Calculated properties

Q: What does HSE06 give for a K interstitial in luzonite-type Ga0.75Al0.25As (atomically ordered alloy) (remark: this charge state isn't settled)?
A: The distance between K and its nearest neighbor As in the -1 charge state is 2.85 Å.